First-principles data

[rev-vdW-DF2] solid Ga(Me)3, molecular crystal, space group C2/c, 8 formula units per primitive cell: average Ga-C bond distance = 1.985 Å, shortest C···H contact between neighbouring molecules = 2.75 Å, shortest intermolecular H···H distance = 2.30 Å, shortest intermolecular C···C distance = 3.55 Å, shortest Ga···C contact between neighbouring molecules = 3.06 Å